With r2SCAN, we obtain for Sc2NH2 in #164 a line resistivity at 8 nm linewidth and 300 K (square cross-section, r2SCAN) of 38.1 uOhm cm and a ρph(300 K) × density of 91.5 μΩ cm g/cm³.
With r2SCAN, we obtain for Zr2SiN4 in #227 a rigidity modulus of 142 GPa and an E-modulus of 355 GPa.
Calculations on a (01-12) slab of AlSi7C7N in #160 with r2SCAN (remark: may be polar) yield a surface energy γ of 3.14 J m-2.
Calculations on Bi14O14(TeO3)4TeSe2 in Fmm2 with Meep, on r2SCAN+rVV10 with the gap of HSE06 yield a wire-grid polarisation extinction ratio for 248 nm light of 52.3 dB and a wire grid polarizer transmission (248 nm) of 40 %.
Calculations on ScFeSi3 in #107 (spin-orbit: if heavy) with anisotropic Eliashberg theory in r2SCAN yield an anisotropic Eliashberg Tc (r2SCAN, with any spin-orbit correction) of 1.9 K.
Calculations on Ta3BC2 in #164 (spin-orbit: if heavy) with the bands' velocities (r2SCAN, with PBEsol's spin-orbit correction) yield a r2SCAN plasma energy including any spin-orbit correction of 6.56 eV.
Calculations on ZnN2O2F4 in #14 with r2SCAN+rVV10 yield a crystallographic density Dx of 3.19 g/cm3, an energy relative to competing phases of 20 meV atom⁻¹ and an E_coh of 3.47 eV/atom.
Calculations on irarsite (IrAsS) in #198 with HSE06 yield a volume of 16.1 Å3/atom.